DFT results

## Zr₂TaNbO₈F₂ (P2), +2.25% (001) biaxial strain, out-of-plane dimension fixed
HSE06 results
calculated band gap: 4.9 eV

## SrMgAgSn₂ (I4̄m2), uniaxially strained by +3% along [001]
HSE06 results
calculated band gap: 0.0 eV

## ZrTiPt (P4/nmm)
PBEsol+DMFT results
calculated band gap: 0.0 eV

## MgCd₂Zn₂S₅ (R3m)
HSE06 results
calculated band gap: 2.7 eV

## Ge₂SiC (P4̄m2), +2.25% strain along [110], no Poisson relaxation
GFN1-xTB (tight binding) results
calculated band gap: 0.0 eV

## CsRbCd₂P₂ (P4mm), +0.8% equibiaxial strain in (001)
HSE06 results
calculated band gap: 1.2 eV

## AsInO3 (Pna21)
PBEsol results
calculated band gap: 2.2 eV

## ScGe₂GaSe₅ (P3m1)
rVV10 results
calculated band gap: 0.0 eV